Calculated properties

crystal  system  theory  remark  result
bare β-Ga2O3(010)  C atom (bonded to H and 2 C; one of 5 alike) of intact adsorbed aniline, coverage 0.73 per nm²  r²SCAN+rVV10  the surface is metastable, as it has a lower form  bond length C-H 1.08 Å; bond length C-C 1.39 Å; height above the adsorbate-free surface's top heavy atom 3.0 Å
α-cristobalite SiO2 (101) with silanol number αOH = 4.9 nm⁻² (single silanols)  C atom (in C7H9MgO3; bonded to H, 2 C and Mg) of the adsorbed product of the step O-Mg(EtCp)* + O3 → O-Mg(EtCpO3)* (earlier: Mg(EtCp)2 binds at O-H and loses EtCp as EtCpH), 0.61 nm⁻² coverage  r²SCAN+rVV10  the product may have lower forms  bond length C-H 1.09 Å; shortest bond length C-C 1.44 Å; longest bond length C-C 1.53 Å; bond length C-Mg 2.20 Å; height above the adsorbate-free surface's top heavy atom 2.4 Å
bare Mo(110)  C atom (in C4H12N2Ti; bonded to 3 H and N; C-N 1.44 Å) of the adsorbed product of the step Ti(NMe2)3* → Ti(NMe2)2* + NMe2* (earlier: Ti(NMe2)4 dissociates at its bond to NMe2), coverage 0.89 per nm²  r²SCAN+rVV10  the product may have lower forms  bond length C-H 1.10 Å; height above the adsorbate-free surface's top heavy atom 3.7 Å
hydroxylated monoclinic HfO2(-111) slab carrying 2.3 terminal OH groups, 2.3 bridging OH groups and 2.3 H2O molecules per square nanometer of surface  C atom (in C4H12NSi; bonded to 3 H and C; one of 2 alike) of the adsorbed product of the step O-H* + SiH2(NEt2)2 → O-SiH2(NEt2)* + HNEt2, 0.76 nm⁻² coverage  r²SCAN+rVV10  the product may have lower forms  bond length C-H 1.09 Å; bond length C-C 1.53 Å; height above the adsorbate-free surface's top heavy atom 2.7 Å
bare (111)-oriented iridium surface  C atom (in C5H5Mg; bonded to H, 2 C and Mg; one of 5 alike) of reacted MgCp2 (split into C5H5Mg (on Ir) and C5H5 (on Ir)), 0.98 nm⁻² coverage  r²SCAN+rVV10  other products may be lower  bond length C-H 1.08 Å; bond length C-C 1.42 Å; bond length C-Mg 2.33 Å; height above the adsorbate-free surface's top heavy atom 4.3 Å
hydroxylated α-Al2O3(0001), with 15.3 bridging OH per nm²  C atom (in a molecule with no bond to the surface; bonded to H, 2 C and Hf; one of 8 alike) of intact adsorbed Hf(MeCp)2Me(OMe), coverage 0.73 per nm²  r²SCAN+rVV10  -  bond length C-H 1.08 Å; shortest bond length C-C 1.41 Å; longest bond length C-C 1.42 Å; bond length C-Hf 2.53 Å; height above the adsorbate-free surface's top heavy atom 5.2 Å
clean, dimerized Si0.5Ge0.5(100) with p(2x2) dimer buckling  C atom (in C9H17HfN2; bonded to H, 2 C and Hf; one of 5 alike) of reacted HfCp(NMe2)3 (split into C9H17HfN2 (on Ge) and C2H6N (on Si)), 0.82 nm⁻² coverage  r²SCAN+rVV10  one random arrangement of the alloy; other products may be lower  bond length C-H 1.08 Å; shortest bond length C-C 1.41 Å; longest bond length C-C 1.42 Å; bond length C-Hf 2.48 Å; height above the adsorbate-free surface's top heavy atom 1.7 Å
bare MgO(100)  C atom (bonded to 3 H and Si; one of 2 alike) of intact adsorbed SiMe2(NMe2)2, coverage 0.71 per nm²  r²SCAN+rVV10  -  bond length C-H 1.09 Å; bond length C-Si 1.86 Å; height above the adsorbate-free surface's top heavy atom 3.3 Å